Computed values

crystal & symmetry & case & theory & result \\
\hline
Zr4HfAlN6 (zirconium hafnium aluminum nitride) & C2/m, monoclinic & - & PET-OMat-S (machine-learned potential) & volume 13.0 Å³ per atom \\
GdLaO3 (gadolinium lanthanum oxide) & P63/mmc, hexagonal & - & MACE-MPA-0 (machine-learned potential) & bulk modulus 114 GPa \\
MnHgTe2 (manganese mercury telluride) & R-3m, rhombohedral & moments at tetrahedral angles & HSE06 & largest spin moment on one atom 3.914 μB \\
C10H6O6 & C2/c, monoclinic & - & HSE06+D3(BJ) & calculated band gap 3.27 eV \\